Formula & Space group & Method & Result \\
\hline
Al1 Lu2 N1 Y1 & P4/mmm, No. 123 & DFT-HSE06 & calculated energy gap 0.0 eV \\
Cl6 Na2 Pd1 & R$\bar{3}$, No. 148 & SevenNet-0+D3(BJ) (machine-learned potential) & C44 3.86 GPa; Poisson's ratio (Hill) 0.355 \\
Ga1 Ni6 W1 & P4/mmm, No. 123 & DFT-r2SCAN & density of states within about 0.4 eV of the Fermi energy 0.707 states/eV per atom \\
Ga1 In1 P1 Sb1 & I2$_{1}$2$_{1}$2$_{1}$, No. 24 & r2SCAN+rVV10 & calculated max. energy gap near E$_{F}$ 0.706 eV; calculated HOMO-LUMO energy gap ΔE$_{HL}$ 0.706 eV \\